Calculated properties

ferroelectric orthorhombic hafnium(IV) oxide, zirconium substitutional on hafnium (ZrHf), charge -1, spin 1/2, about C1 symmetry, nucleus: Hf with 7 O at 2.04 to 2.27 Å, 3.52 Å from the atom with the most spin; r²SCAN on HSE06 geometries (remark: hardly checked against measurements for such a metal; the electron may be partly the host's own; the isotropic part lacks core polarization); isotropic hyperfine coupling constant of ¹⁷⁷Hf: 14.0 MHz; ¹⁷⁷Hf dipolar HFC A_dip (A∥ = A_iso + 2A_dip): 0.39 MHz